formula, case, method, remark, result
clean RuAl(110) slab, "surface Ru atom (bonded to H, 6 Al and 4 Ru; 0.1 Å above the adsorbate-free surface's top heavy atom) beside intact adsorbed SiMe4, adsorbed at an areal density of 1.00/nm²", r2SCAN on r2SCAN+rVV10 geometries, -, "Bader effective charge of ruthenium in the ground state -1.71 e; Bader charge on Ru in the core-hole state, including the charge of the hole -1.53 e"
a-SiO2 with an OH site density of 4.1 sites/nm², "reaction O-H* + MoO2Cl2 → O-MoO2Cl* + HCl at a full inhibitor layer of acetylacetone (enol) (bound by Hacac → C5H7O2* + H*; 0.7 per nm²), 1.45 nm² supercell, gas pressure 10 Pa", transition-state theory on optB88-vdW//r2SCAN+rVV10, not checked against measurements; one patch of a glass that a learned potential made; the slab has a lower form; with estimated vibrations, "E_a(from adsorbed state, 400 °C) in the Arrhenius rate law 0.73 eV; log10(k/s⁻¹) from the adsorbed state at 400 °C 6.9; log10 k_r (reverse reaction, k_r in s⁻¹) at 400 °C 9.0; Arrhenius-form activation energy for release of the gaseous product from the surface at 400 °C 0.42 eV; log10[k_des(product) (s⁻¹)] at 400 °C 11.9; log10 of the probability of reaction per gas-surface collision at 400 °C -2.8"